First-principles data

Ta₂Sn₄Hf₂O₁₃ in P1
functional: r2SCAN meta-GGA
bulk modulus: 114 GPa

ZnNiP in F-43m
functional: r2SCAN meta-GGA
bulk modulus: 144 GPa

GaNiCo₅Fe₃Si₂ in Pmn2₁
functional: r2SCAN meta-GGA
bulk modulus: 205 GPa

AlPtNb in P6₃/mmc
functional: r2SCAN meta-GGA
bulk modulus: 198 GPa